{"compound": "monoclinic hafnium oxide", "system": "C at the Hf position, charge-neutral defect, C relaxed from the lattice site to an interstitial-like position next to a vacancy", "method": "HSE06", "distance r(C–O) to the 7th nearest O (counting atoms neighbouring C or its site before relaxation) [Å]": 3.30, "stretching constant k(C–O) for the 7th nearest O among atoms neighboring C or its starting site [eV/Å²]": -0.7, "distance r(C–O) to the 8th nearest O (counting atoms neighbouring C or its site before relaxation) [Å]": 3.33, "stretching constant k(C–O) for the 8th nearest O among atoms neighboring C or its starting site [eV/Å²]": -0.6}